Simulation summary

At the PBEsol level, KAcPb2Se4 (space group I4/mmm, no. 139) shows a formation energy from the elements of -1.1 eV/atom.
According to r²SCAN, Cd4STe3 (space group Amm2, no. 38) has a formation energy from the elements of -0.6 eV/atom.
At the PBEsol level, Zn2Ga2Sn2Sb5As (space group C2, no. 5) shows a formation energy from the elements of 0.0 eV/atom.
According to PET-OMat-S (machine-learned potential), SnPb4SeTe4 (space group C2/m) has a formation energy from the elements of -0.4 eV/atom.
According to r²SCAN, Pb5S4Te (space group C2/m) has a formation energy from the elements of -0.6 eV/atom.
At the HSE06 level, Cu2CdSiO3Se (space group Cm) (remark: doubtful: it includes the strain energy of another functional's geometry) shows a formation energy from the elements of -1.2 eV/atom.
At the PBEsol level, Ag2HgSiSeTe3 (space group Cm) shows a formation energy from the elements of -0.1 eV/atom.
At the LDA level, InSe3 (space group P1, no. 1) shows a formation energy from the elements of -0.2 eV/atom.